Calculated properties

With r2SCAN, we obtain for WAl₂ [P6₂22] (in the WSi₂ lattice) a density of states within about 0.2 eV of the Fermi level of 0.563 states/eV per atom, an elastic constant C11 of 478.8 GPa, an elastic constant C12 of 206.4 GPa, an elastic constant C13 of 139.5 GPa, an elastic constant C33 of 578.4 GPa and an elastic constant C44 of -189.0 GPa.

With optB88-vdW, we obtain for ordered AlIn₀.₅Ga₀.₅Se₃ [P3̄m1] a calculated band gap of 0.00 eV.

With PBEsol, we obtain for L12 Ni₃Ge [Pm3̄m] (in the Ni₃Mn lattice) (remark: doubtful) a density of states within about 0.2 eV of the Fermi level of 0.463 states/eV per atom.

Calculations on MnNBr [P6̄m2] (pressurized to 2 GPa) with rVV10 (remark: not the ground state) yield a magnetic moment of 1.33 μB/atom.

Calculations on VW2MoS8 [P-6m2] with rVV10 yield a magnetic moment of 0.07 μB/atom.

With LDA, we obtain for ordered Ga₀.₇₅Al₀.₂₅N [P3m1] a hole mass (harmonic mean over directions) of 0.567 m_e.

Calculations on rock-salt GeC [Fm-3m] with r²SCAN+D3(BJ) yield a density of states within about 0.2 eV of the Fermi level of 0.387 states/eV per atom, a mean Fermi velocity of 7.119 10⁵ m/s and an energy relative to the Imm2 structure of 406.6 meV/atom.

With r2SCAN, we obtain for a 2D sheet of indium monobromide an ionization potential of 5.38 eV.